Simulation summary

| Formula | System | Functional | Remark | Result |
|---|---|---|---|---|
| freestanding (010)-oriented nonpolar Pbcn ZrO₂ thin film with a thickness of 5 cation layers | pristine surface, indexed using lattice parameters 5.0, 5.6 and 5.2 Å | HSE06 on r2SCAN+rVV10 geometries | this method missed its lab check; the Pbcn crystal isn't quite a minimum; it may have no barrier to the lower form; only metastable; the k-mesh can miss a band edge | ionisation energy (from the bulk band edge, face with the higher vacuum level) 5.85 eV; ionisation energy (from the bulk band edge, face with the lower vacuum level) 5.82 eV |
| freestanding Hf₀.₅Zr₀.₅O₂ membrane with (100) faces and 6 cation layers, derived from the polar oIII polymorph (Pca2_1) | spontaneous polarization along c, Hf/Zr/Hf/Zr plane sequence, bare slab | HSE06 on r2SCAN+rVV10 geometries | not checked against measurements; the k-mesh can miss a band edge | ionisation energy (polarization's positive face) 8.11 eV; ionisation energy (polarization's negative face) 8.31 eV; electron affinity (polarization's positive face) 3.10 eV; electron affinity (polarization's negative face) 3.30 eV; theoretical band gap (counting any surface states) 5.01 eV |
| freestanding (100)-oriented nonpolar Pbcn HfO₂ thin film with a thickness of 6 cation layers | pristine surface, indexed using lattice parameters 4.9, 5.7 and 5.2 Å | one-shot HSE06 on r2SCAN+rVV10 orbitals and geometries | not checked against measurements; the k-mesh can miss a band edge | ionisation energy (mean of both faces) 8.46 eV; electron affinity (mean of both faces) 2.84 eV; theoretical band gap (counting any surface states) 5.62 eV |